Computed values

the gas-phase ligand exchange AlH(CH3CH(CH3)O)(CH3) + SiH4 → AlH2(CH3CH(CH3)O) + SiH3CH3 was studied in ωB97M-V//ωB97X-D3(BJ), where its Eckart tunneling factor at the highest transition state (100 °C) equals 1.1, its Eckart tunneling factor at the highest transition state (200 °C) equals 1.1, its Eckart tunneling factor at the highest transition state (300 °C) equals 1 and its Eckart tunneling factor at the highest transition state (400 °C) equals 1.
Within ωB97M-V//ωB97X-D3(BJ), gas-phase silyl group transfer between SnCl₄ and Si₂Cl₆ producing Sn(SiCl₃)Cl₃ and SiCl₄ is found to have a Eckart tunneling factor at the highest transition state (100 °C) of 1, a Eckart tunneling factor at the highest transition state (200 °C) of 1, a Eckart tunneling factor at the highest transition state (300 °C) of 1 and a Eckart tunneling factor at the highest transition state (400 °C) of 1.